Simulation summary

According to DFT (r2SCAN), NbMnCoPt (Pmmm) (remark: metallic, and in good metals electrons carry most of the heat) has a Pugh's ratio B/G of 2.03, a longitudinal sound velocity v_L of 5.15 km s⁻¹, a transverse elastic wave velocity v_t of 2.81 km s⁻¹, a mean sound velocity v_m of 3.13 km s⁻¹, a Debye temp. of 387 K and a minimum phonon thermal conductivity of 1.0 W/(m·K). According to DFT (r2SCAN), TiNbMoCo (F-43m) (remark: metallic, and in good metals electrons carry most of the heat) has a Pugh's ratio B/G of 2.09, a longitudinal sound velocity v_L of 6.11 km s⁻¹, a transverse elastic wave velocity v_t of 3.30 km s⁻¹, a mean sound velocity v_m of 3.68 km s⁻¹, a Debye temp. of 445 K and a minimum phonon thermal conductivity of 1.2 W/(m·K). At the r²SCAN+U level, BaWF5 (C2/c, No. 15) shows a Pugh's ratio B/G of 3.87, a longitudinal sound velocity v_L of 3.77 km s⁻¹, a transverse elastic wave velocity v_t of 1.65 km s⁻¹, a mean sound velocity v_m of 1.87 km s⁻¹, a Debye temp. of 206 K and a minimum phonon thermal conductivity of 0.54 W/(m·K). According to DFT (r2SCAN), SrWO4 (P2_1/c, No. 14) has a Pugh's ratio B/G of 2.34, a longitudinal sound velocity v_L of 3.80 km s⁻¹, a transverse elastic wave velocity v_t of 1.98 km s⁻¹, a mean sound velocity v_m of 2.22 km s⁻¹, a Debye temp. of 264 K and a minimum phonon thermal conductivity of 0.69 W/(m·K). According to DFT (r2SCAN), TiMn2Co5 (I4/mmm, No. 139) (remark: metallic, and in good metals electrons carry most of the heat) has a Pugh's ratio B/G of 1.54, a longitudinal sound velocity v_L of 5.91 km s⁻¹, a transverse elastic wave velocity v_t of 3.48 km s⁻¹, a mean sound velocity v_m of 3.86 km s⁻¹, a Debye temp. of 502 K and a minimum phonon thermal conductivity of 1.4 W/(m·K). At the DFT (r2SCAN) level, Pd8Al2Se (P4/mmm, No. 123) (remark: metallic, and in good metals electrons carry most of the heat) shows a Pugh's ratio B/G of 2.77, a longitudinal sound velocity v_L of 4.99 km s⁻¹, a transverse elastic wave velocity v_t of 2.46 km s⁻¹, a mean sound velocity v_m of 2.76 km s⁻¹, a Debye temp. of 332 K and a minimum phonon thermal conductivity of 0.90 W/(m·K). At the DFT (r2SCAN) level, TmWO4Cl (P-1, No. 2) shows a Pugh's ratio B/G of 2.66, a longitudinal sound velocity v_L of 4.19 km s⁻¹, a transverse elastic wave velocity v_t of 2.10 km s⁻¹, a mean sound velocity v_m of 2.35 km s⁻¹, a Debye temp. of 273 K and a minimum phonon thermal conductivity of 0.71 W/(m·K). According to DFT (r2SCAN), Ta5NbC6 (C2/m, No. 12) (remark: metallic, and in good metals electrons carry most of the heat) has a Pugh's ratio B/G of 1.46, a longitudinal sound velocity v_L of 6.94 km s⁻¹, a transverse elastic wave velocity v_t of 4.15 km s⁻¹, a mean sound velocity v_m of 4.60 km s⁻¹, a Debye temp. of 613 K and a minimum phonon thermal conductivity of 1.7 W/(m·K). At the DFT (r2SCAN) level, CaLa5Mg4 (P4/mmm, No. 123) (remark: metallic, and in good metals electrons carry most of the heat) shows a Pugh's ratio B/G of 1.59, a longitudinal sound velocity v_L of 3.65 km s⁻¹, a transverse elastic wave velocity v_t of 2.14 km s⁻¹, a mean sound velocity v_m of 2.37 km s⁻¹, a Debye temp. of 219 K and a minimum phonon thermal conductivity of 0.42 W/(m·K). According to DFT (r2SCAN), MgPd4Sb (Cmmm) (remark: metallic, and in good metals electrons carry most of the heat) has a Pugh's ratio B/G of 5.42, a longitudinal sound velocity v_L of 4.21 km s⁻¹, a transverse elastic wave velocity v_t of 1.62 km s⁻¹, a mean sound velocity v_m of 1.84 km s⁻¹, a Debye temp. of 217 K and a minimum phonon thermal conductivity of 0.65 W/(m·K). According to DFT (r2SCAN), Zr6Co16Si7 (Fm-3m) (remark: metallic, and in good metals electrons carry most of the heat) has a Pugh's ratio B/G of 1.63, a longitudinal sound velocity v_L of 6.81 km s⁻¹, a transverse elastic wave velocity v_t of 3.96 km s⁻¹, a mean sound velocity v_m of 4.39 km s⁻¹, a Debye temp. of 560 K and a minimum phonon thermal conductivity of 1.5 W/(m·K). According to DFT (r2SCAN), Ba2MgGa4Ge3 (P-4m2, No. 115) (remark: metallic, and in good metals electrons carry most of the heat) has a Pugh's ratio B/G of 2.22, a longitudinal sound velocity v_L of 3.76 km s⁻¹, a transverse elastic wave velocity v_t of 1.99 km s⁻¹, a mean sound velocity v_m of 2.23 km s⁻¹, a Debye temp. of 231 K and a minimum phonon thermal conductivity of 0.52 W/(m·K).